Boltzmann equation in r²SCAN+U, with Cr's mass set to 69.7 predicts that CuCrO2 in R-3m (temperature: 300, mass of: Cr, mass: 69.7) (remark: without scattering by spins) has a mean lattice thermal conductivity at 300 K by the Boltzmann equation in r2SCAN+U, with one element's mass changed of 59.99 W/(m K), a lattice thermal conductivity in its best direction at 300 K by the Boltzmann equation in r2SCAN+U, with one element's mass changed of 68.14 W/(m K), a lattice thermal conductivity in its worst direction at 300 K by the Boltzmann equation in r2SCAN+U, with one element's mass changed of 55.92 W/(m K), a ratio of the best direction's lattice thermal conductivity to the worst's at 300 K by the Boltzmann equation in r2SCAN+U, with one element's mass changed of 1.22, a mean lattice thermal conductivity with one isotope of each element at 300 K by the Boltzmann equation in r2SCAN+U, with one element's mass changed of 61.65 W/(m K) and a lattice thermal conductivity along a at 300 K by the Boltzmann equation in r2SCAN+U, with one element's mass changed of 55.92 W/(m K).